Simulation summary

With GGA-PBEsol, we obtain for AgAu4CuSn6 (R3, no. 146) (remark: doubtful: the cell and its end members may not have kept one structure) a formation energy referenced to the R-3 phases of Au5CuSn6 and Ag5CuSn6 of -0.322 meV atom⁻¹.